When C14H10IN3O2 (P-1) is calculated with r²SCAN+rVV10, the mean Bader basin volume (C) is 10.1 Å³, the mean Bader basin volume (H) is 6.2 Å³, the mean Bader basin volume (O) is 17.5 Å³, the mean Bader basin volume (N) is 12.5 Å³ and the mean Bader basin volume (I) is 44.1 Å³. We ran r2SCAN on LuFe4Al8 (I4/mmm) and found that its mean Bader basin volume (Lu) is 14.6 Å³, its mean Bader basin volume (Fe) is 20.7 Å³ and its mean Bader basin volume (Al) is 11.1 Å³. We ran r2SCAN on intermetallic AuIn (Pnma) and found that its mean Bader basin volume (Au) is 23.6 Å³ and its mean Bader basin volume (In) is 18.9 Å³. We ran r2SCAN on intermetallic ZrRu6Al5 (Immm) and found that its mean Bader basin volume (Zr) is 11.5 Å³, its mean Bader basin volume (Ru) is 21.4 Å³ and its mean Bader basin volume (Al) is 5.6 Å³.